compound; functional; enthalpy change of the reaction at 298 K [kJ/mol]
Sb(N(CH3)2)3 + NH2 → Sb(CH3NCH2)(N(CH3)2)2 + NH3 in the gas phase; PBE0-D3(BJ)//ωB97X-D3(BJ); -72.5